DFT results

We ran r²SCAN with HSE06 band edges on zirconium incorporated on the indium sublattice (ZrIn) in InAl₃As₄ [P4̄3m] (an ordered alloy, with the pure elements as reservoirs) (remark: not checked against measurements) and found that its formation energy with Fermi level in mid gap is 0.24 eV and its most stable charge with Fermi level in mid gap is 1 e. When cerium incorporated on the indium sublattice (CeIn) in InAl₇N₈ [Cm] (an ordered alloy, with the pure elements as reservoirs) is calculated with r²SCAN with HSE06 band edges (remark: not checked against measurements), the formation energy with Fermi level in mid gap is -1.06 eV and the most stable charge with Fermi level in mid gap is 1 e. We ran r²SCAN with HSE06 band edges on an interstitial palladium atom (Pdᵢ) in HfZrO₄ (HZO) [P2₁] (an ordered alloy, with the pure elements as reservoirs) (remark: a lower state may be missing; not checked against measurements) and found that its formation energy with Fermi level in mid gap is 5.28 eV and its most stable charge with Fermi level in mid gap is 0.00 e. We ran rev-vdW-DF2 with HSE06 band edges on an interstitial potassium atom (Kᵢ) in Dy₂O₃ (dysprosium oxide) [Ia3̄] (with the pure elements as reservoirs) (remark: a lower state may be missing; the guest's 4f shell is frozen; not checked against measurements) and found that its formation energy with Fermi level in mid gap is 2.09 eV and its most stable charge with Fermi level in mid gap is 1 e. We ran rev-vdW-DF2 with HSE06 band edges on cobalt incorporated on the silicon sublattice (CoSi) in Si₂CN₄ (silicon carbodiimide nitride) [Aea2] (with the pure elements as reservoirs) (remark: not checked against measurements) and found that its formation energy with Fermi level in mid gap is 4.73 eV and its most stable charge with Fermi level in mid gap is -1 e. We ran r²SCAN+rVV10 with HSE06 band edges on iodine incorporated on the selenium sublattice (ISe) in As₂Se₃ (arsenic triselenide) [C2/m] (on the 4i site with 3 As neighbours at a mean 2.58 Å, with the pure elements as reservoirs) (remark: not converged with the cell's size; not checked against measurements) and found that its formation energy with Fermi level in mid gap is 0.24 eV and its most stable charge with Fermi level in mid gap is 1 e. When an interstitial gold atom (Auᵢ) in rhombohedral bismuth telluride [R3̄m] (with the pure elements as reservoirs) is calculated with DFT-HSE06 (remark: a lower state may be missing; not checked against measurements), the formation energy with Fermi level in mid gap is 0.68 eV, the most stable charge with Fermi level in mid gap is 1 e, the formation energy with Fermi level at valence band top (charge +3) is 0.23 eV, the formation energy with Fermi level at valence band top (charge +1) is 0.24 eV and the formation energy with Fermi level at valence band top (charge -1) is 1.88 eV. When an interstitial potassium atom (Kᵢ) in ceria (CeO₂) [Fm3̄m] (with the pure elements as reservoirs) is calculated with rev-vdW-DF2 with HSE06 band edges (remark: a lower state may be missing; not checked against measurements), the formation energy with Fermi level in mid gap is 1.93 eV and the most stable charge with Fermi level in mid gap is 1 e. We ran rev-vdW-DF2 with HSE06 band edges on arsenic incorporated on the tellurium sublattice (AsTe) in sphalerite-type cadmium telluride (with the pure elements as reservoirs) (remark: not checked against measurements) and found that its formation energy with Fermi level in mid gap is 1.07 eV and its most stable charge with Fermi level in mid gap is -1 e. When F on Se's site in Zn4SeS3 [P-43m] (an ordered alloy, with the pure elements as reservoirs) is calculated with rev-vdW-DF2 with HSE06 band edges (remark: not checked against measurements), the formation energy with Fermi level in mid gap is -1.25 eV and the most stable charge with Fermi level in mid gap is 1 e. We ran rev-vdW-DF2 with HSE06 band edges on Ta on Ga's site in Ga7AlAs8 [F-43m] (an ordered alloy, on the 4a site with 4 As neighbours at a mean 2.46 Å, with the pure elements as reservoirs) (remark: not checked against measurements) and found that its formation energy with Fermi level in mid gap is 2.59 eV and its most stable charge with Fermi level in mid gap is 1 e. When platinum incorporated on the gallium sublattice (PtGa) in Ga₃AlP₄ [P4̄3m] (an ordered alloy, in the growth that favours it most, with chemical potentials relative to the elements of -1.29 eV for Pt and -0.5 eV for Ga) is calculated with r²SCAN with HSE06 band edges (remark: not checked against measurements), the formation energy with Fermi level in mid gap is 2.72 eV.